Calculated properties

DFT (r2SCAN) run on IrNi6Co2 (space group #12) finished: plasma frequency = 4.95 eV, rms Fermi velocity = 3.46 ×10⁵ m/s, resistivity times mean free path = 9.46 ×10⁻¹⁶ Ω m², lowest plasma frequency = 4.77 eV, highest plasma frequency = 5.17 eV, resistivity times mean free path along best axis = 8.42 ×10⁻¹⁶ Ω m²
r2SCAN+rVV10 run on Nb4AuTe8 (space group #166) finished: plasma frequency = 2.45 eV, rms Fermi velocity = 3.37 ×10⁵ m/s, resistivity times mean free path = 29.8 ×10⁻¹⁶ Ω m², lowest plasma frequency = 1.37 eV, highest plasma frequency = 2.84 eV, resistivity times mean free path along best axis = 23.0 ×10⁻¹⁶ Ω m²
DFT (r2SCAN) run on Ga2RhMg3Y3 (space group #189) finished: plasma frequency = 3.43 eV, rms Fermi velocity = 3.76 ×10⁵ m/s, resistivity times mean free path = 16.9 ×10⁻¹⁶ Ω m², lowest plasma frequency = 3.10 eV, highest plasma frequency = 4.00 eV, resistivity times mean free path along best axis = 12.0 ×10⁻¹⁶ Ω m²
DFT (r2SCAN) run on Ba3ZrNb5O12 (space group P4/nmm) finished: plasma frequency = 2.58 eV, rms Fermi velocity = 5.28 ×10⁵ m/s, resistivity times mean free path = 39.8 ×10⁻¹⁶ Ω m², lowest plasma frequency = 0.59 eV, highest plasma frequency = 3.14 eV, resistivity times mean free path along best axis = 27.0 ×10⁻¹⁶ Ω m²